Calculated properties

| Crystal | System | Functional | Remark | Number of Bader electrons that the electrode gains from the defect | Bader charge of the H atom [e] |
|---|---|---|---|---|---|
| substitutional H at the O site in an amorphous HfO₂ stack between TiN(001) electrodes | interface 1, 1.8 Å from the electrode's outermost plane, site bonded to 2 Hf and 1 Ti, 8.6×10¹³ /cm² | HSE06 | one site in one model | 0.50 | -0.64 |